Y3GeSe2 (Immm), (105) surface by r2SCAN meta-GGA -> surface energy 0.8 J/m2
FeAl6 intermetallic (Cmcm) by r2SCAN meta-GGA -> density 3.52 g/cm³, energy above competing phases 6 meV/atom, cohesive energy 3.87 eV/atom, states at Fermi level 0.33 per eV per atom; vs experiment: density 3.45 g/cm³ (orthorhombic)
Ti3Rh2In3 intermetallic (P-62m) by r2SCAN meta-GGA -> calculated band gap 0.0 eV
Al9Si2O16(BO3) (Cm) by r2SCAN meta-GGA -> energy of formation -3.2 eV/atom
Li3ScCl6 (C2) by r2SCAN meta-GGA -> volume 21 Å³/atom
Zn3MnS4 (zinc manganese sulfide) (P3m1) by r2SCAN+rVV10 -> magnetisation with spins free to turn 0.00 T, lead of the lowest order, collinear or not, over parallel spins 160 meV per magnetic atom
Fe3Co4Ge2 (iron cobalt germanide) (P-3m1) by r2SCAN meta-GGA -> volume 12 Å³/atom
(C4H6O4)(CH4ON2) (C2/c) by r2SCAN+rVV10 -> net moment 0.0 μB/atom